Calculated properties

LAK predicts that PtN$_{2}$O$_{2}$ (space group R-3m, rhombohedral) (remark: doubtful: it includes the strain energy of another functional's geometry) has a formation energy per atom of -0.40 eV/atom.
GGA-PBEsol predicts that YLu$_{2}$TaO$_{7}$ (space group Cmcm, orthorhombic) has a formation energy per atom of -3.46 eV/atom.
HSE gives TaTiW6 (space group P4/mmm) (remark: doubtful: it includes the strain energy of another functional's geometry) a formation energy per atom of -0.05 eV/atom.
GGA-PBEsol predicts that In$_{3}$AlN$_{2}$P$_{2}$ (space group Cm, monoclinic) has a formation energy per atom of -0.16 eV/atom.
vdW-DF-cx predicts that AuSi2P3 (space group Imm2) has a formation energy per atom of -0.09 eV/atom.
PET-OMat-S (machine-learned potential) gives Ru$_{2}$Rh (space group C2/c, monoclinic) a formation energy per atom of 0.01 eV/atom.
RPA@r2SCAN gives TaSc2Ru3 (space group P4/mmm) a formation energy per atom of -0.63 eV/atom.
GGA-PBEsol gives CdIn2PbCl6 (space group R3) a formation energy per atom of -0.99 eV/atom.